Calculated properties

| formula | system | method | remark | log10(θ) at adsorption-desorption equilibrium for the intact molecule, 250 °C, reactions ignored |
|---|---|---|---|---|
| bare Ru(0001) | bis(ethylcyclopentadienyl)ruthenium adsorbed on a full inhibitor layer of trimethylamine (bound by NMe3 → C3H8N* + ½ H2; 3.2 per nm²), less one molecule per cell,, 1.57 nm² cell, gas at 10 Pa | transition-state theory on optB88-vdW//r²SCAN+rVV10 | not checked against measurements; with estimated vibrations | -4.7 |
| amorphous Si₃N₄ with 4.3 NH₂ and 4.3 NH per 100 Å² of surface | AsH3 adsorbed, 1.16 nm² slab cell, gas phase at 10 Pa | transition-state theory on ωB97M-V//r²SCAN+rVV10 | not checked against measurements; one patch of a glass that a learned potential made; the slab has a lower form | -7.6 |
| bare TiN(100) | HfCl4 adsorbed on a full inhibitor layer of aniline (bound by aniline → C6H6N* + ½ H2; 4.5 per nm²), 1.78 nm² cell, gas at 10 Pa | transition-state theory on r²SCAN+rVV10 | not checked against measurements; with estimated vibrations | -9.8 |
| methylated a-SiO₂ slab modeling SiOCH, bearing 2.8 Si-CH₃ groups and 1.4 OH groups per nm² | HfI4 adsorbed, 1.45 nm² slab cell, gas phase at 10 Pa | transition-state theory on optB88-vdW//r²SCAN+rVV10 | not checked against measurements; one patch of a glass that a learned potential made; the slab may have a lower form | -5.1 |
| OH-terminated amorphous Al₂O₃ (7.2 OH nm⁻²) | Mo(CO)6 adsorbed on a full inhibitor layer of iodoethane (bound by EtI + H* → C2H5* + HI; 4.5 per nm²), less one molecule per cell,, 1.11 nm² slab cell, gas phase at 10 Pa | transition-state theory on ωB97M-V//r²SCAN+rVV10 | not checked against measurements; one patch of a glass that a learned potential made; the slab has a lower form; with estimated vibrations | -7.1 |
| OH-terminated amorphous HfO₂ (6.7 OH nm⁻²) | aniline adsorbed, 1.19 nm² slab cell, gas phase at 10 Pa | transition-state theory on HSE06-D3(BJ)//r²SCAN+rVV10 | not checked against measurements; one patch of a glass that a learned potential made | -0.5 |
| clean Cu(111) | AlCl3 adsorbed on a full inhibitor layer of butanethiol (bound by BuSH → C4H9S* + ½ H2; 6.1 per nm²), less one molecule per cell,, 1.48 nm² slab cell, gas phase at 10 Pa | transition-state theory on optB88-vdW//r²SCAN+rVV10 | not checked against measurements; the adsorbed precursor has a lower state, perhaps behind a barrier; with estimated vibrations | -6.6 |
| bare Mo(110) | triethylaluminium adsorbed on a full inhibitor layer of aniline (bound by aniline → C6H6N* + ½ H2; 2.6 per nm²), less one molecule per cell,, 1.54 nm² cell, gas at 10 Pa | transition-state theory on r²SCAN+rVV10 | not checked against measurements; with estimated vibrations | 0.0 |
| clean W(110) | dicarbonyl(methylcyclopentadienyl)(nitrosyl)molybdenum adsorbed on a full inhibitor layer of acetylacetone (enol) (bound by Hacac → C5H7O2* + ½ H2; 2.7 per nm²), less one molecule per cell,, 1.48 nm² slab cell, gas phase at 10 Pa | transition-state theory on r²SCAN+rVV10 | not checked against measurements; the adsorbed molecule has taken so much charge that it has all but reacted; with estimated vibrations | 0.0 |
| OH-terminated amorphous InGaZnO₄ (6.9 OH nm⁻²) | aniline adsorbed, 1.16 nm² slab cell, gas phase at 10 Pa | transition-state theory on r²SCAN+rVV10 | not checked against measurements; one patch of a glass that a learned potential made; the slab has a lower form | -3.0 |